DFT results

Crystal & Case & Functional & Remark & Lattice thermal conductivity at 300 K (perpendicular to c) [W/(m K)] & Lattice thermal conductivity at 300 K (along c) [W/(m K)] \\
\hline
4H-carborundum & Sn replacing Si (Sn(Si)), 4H phase, 1×10²⁰ cm⁻³ neutral defects on Si h sites & HSE06 (partly with r2SCAN force constants) + T-matrix and Boltzmann transport & the same calculation in r2SCAN missed its lab check; from a small supercell, whose images affect the defect strongly & 183 & 159 \\